{"compound": "TiAs2O6H2", "space_group": "P-3", "method": "SCAN0", "calculated minimum direct energy gap [eV]": 5.612}